Computed values

InGaSe$_2$I$_2$ in P1 | HSE06+D3(BJ) | theoretical band gap: 2.0 eV
B2 TiCo in Pm-3m, +4.5% shear strain between [001] and [110] | r2SCAN | net magnetic moment: 0.4 μB/atom
CaYZn$_4$ in F$\bar{4}$3m | r2SCAN | density of states within about 0.2 eV of the Fermi level: 0.412 states/eV per atom | Drude plasma energy (mean over directions): 4.712 eV | resistivity times mean free path, ρλ (mean over directions): 14.35 10⁻¹⁶ Ω m²
ScInAl$_2$N$_4$ in P2/m | r2SCAN | lowest optical phonon at the zone centre (negative if imaginary): 156.1 cm⁻¹ | mean lattice thermal conductivity at 300 K: 14.61 W/(m K) | mean lattice thermal conductivity at 300 K with a single isotope of each element: 14.62 W/(m K)
La2Zn4AlGa3 in C222 | r2SCAN | density: 6.590 g/cm³ | mean distance to the nearest neighbour: 2.668 Å | lattice constant a: 6.031 Å | lattice constant b: 10.72 Å | lattice constant c: 6.044 Å | mean distance from the La site to its 16 nearest neighbours: 3.343 Å
P$_2$Se in P2$_1$/m, (001)-plane biaxial strain: +1.5% | r²SCAN+D3(BJ) | longest distance from Se to its first shell of neighbours: 2.325 Å | strain normal to the (001) plane: -0.704 %
ZrCuGa in F$\bar{4}$3m | vdW-DF-cx | volume: 17 Å³/atom
Ag$_2$ZnF$_4$ in I$\bar{4}$ | r²SCAN+SOC (remark: doubtful) | hole mass (harmonic mean over directions): 7.937 m_e
LiSrSb in P4/nmm | GAM | elastic Debye temperature: 244.3 K
In3AlP3As in Cm | PBEsol (remark: without LO-TO splitting) | highest zone-center phonon frequency: 410 cm-1
CaYIr$_2$Ga in Imm2, [001], [100] shear strain component = +3% | SCAN | density of states within about 0.2 eV of the Fermi level: 0.524 states/eV per atom
Ag$_2$MnPbS$_4$ in I$\bar{4}$2m | r²SCAN-L | net magnetic moment: 0.4 μB/atom